{"formula": "Y4Ti2Nb2O15", "sg": "Imm2", "xc": "r²SCAN", "mean electronic permittivity": 5.46}
{"formula": "WMo2Te4Se2", "sg": "P3m1", "xc": "r2SCAN+rVV10 and r2SCAN", "mean electronic permittivity": 13.68}
{"formula": "SrYSi4N7", "sg": "P63mc, No. 186", "xc": "r²SCAN", "mean electronic permittivity": 4.71}
{"formula": "Hg2Cd3SeS4", "sg": "I-4m2", "xc": "r2SCAN+rVV10 and r2SCAN", "mean electronic permittivity": 7.54}
{"formula": "AgInTeSe", "sg": "Cc", "xc": "r²SCAN", "mean electronic permittivity": 9.20, "mean static permittivity": 11.9, "mean polar phonon [meV]": 22, "mean phonon [meV]": 14}
{"formula": "AgPS", "sg": "Pnma", "xc": "r²SCAN", "mean electronic permittivity": 9.09}
{"formula": "Ba5Er2Al2ZrO13", "sg": "P63/mmc", "xc": "r²SCAN", "mean electronic permittivity": 3.60}
{"formula": "ZnInAsSe", "sg": "R3m, No. 160", "xc": "r2SCAN+rVV10 and r2SCAN", "mean electronic permittivity": 9.00}
{"formula": "WTeSe", "sg": "P-6m2, No. 187", "xc": "r2SCAN+rVV10 and r2SCAN", "mean electronic permittivity": 13.53}
{"formula": "α-WO3", "sg": "P4/nmm, No. 129", "xc": "r²SCAN", "mean electronic permittivity": 5.82, "experiment": "WO3 (P21/c): electronic permittivity = 5 (300 K)"}
{"formula": "Pr2(C2O4)(HPO3)2·4H2O", "sg": "P-1, No. 2", "xc": "r²SCAN", "remark": "The zero-point shift is larger than 1.5 eV, far beyond any that we have tested, so it's doubtful; By 300 K the gap moves by over half of itself, which is too much for a theory of second order", "mean electronic permittivity": 2.60, "mean static permittivity": 6.0, "mean polar phonon [meV]": 51, "mean phonon [meV]": 107}
{"formula": "Bi3AsS6", "sg": "P21/m, No. 11", "xc": "r2SCAN+rVV10 and r2SCAN", "mean electronic permittivity": 11.24}
{"formula": "Sb2Se2S", "sg": "R3m", "xc": "r2SCAN+rVV10 and r2SCAN", "mean electronic permittivity": 19.76}
{"formula": "BaErCuSe3", "sg": "Cmcm, No. 63", "xc": "r²SCAN", "mean electronic permittivity": 6.80, "mean static permittivity": 14.5, "mean polar phonon [meV]": 22, "mean phonon [meV]": 15}
{"formula": "YAl3C3", "sg": "P63/mmc, No. 194", "xc": "r²SCAN", "mean electronic permittivity": 10.14}
{"formula": "CdSnAsP", "sg": "Cc, No. 9", "xc": "r2SCAN+rVV10 and r2SCAN", "mean electronic permittivity": 12.30}
{"formula": "CsErCdTe3", "sg": "Cmcm", "xc": "r²SCAN", "mean electronic permittivity": 6.10, "mean static permittivity": 11.7, "mean polar phonon [meV]": 16, "mean phonon [meV]": 11}
{"formula": "half-Heusler LiCdAs", "sg": "F-43m, No. 216", "xc": "r²SCAN", "mean electronic permittivity": 11.60}
{"formula": "Ag2GeO3", "sg": "P212121, No. 19", "xc": "r²SCAN", "mean electronic permittivity": 5.36}
{"formula": "Sn(SeO3)2", "sg": "P21/c, No. 14", "xc": "r²SCAN", "mean electronic permittivity": 3.30, "mean static permittivity": 9.2, "mean polar phonon [meV]": 40, "mean phonon [meV]": 46}
{"formula": "TeSe2O6", "sg": "R3, No. 146", "xc": "r2SCAN+rVV10 and r2SCAN", "mean electronic permittivity": 4.92}
{"formula": "ordered GeSe0.25S0.75", "sg": "P-1, No. 2", "xc": "r²SCAN", "mean electronic permittivity": 11.20, "mean static permittivity": 18.3, "mean polar phonon [meV]": 33, "mean phonon [meV]": 21}
{"formula": "Sb2Te2Se", "sg": "R3m, No. 160", "xc": "r2SCAN+rVV10 and r2SCAN", "mean electronic permittivity": 32.56}
{"formula": "ordered InAs0.5P0.5", "sg": "P-4m2, No. 115", "xc": "r2SCAN+rVV10 and r2SCAN", "mean electronic permittivity": 11.03}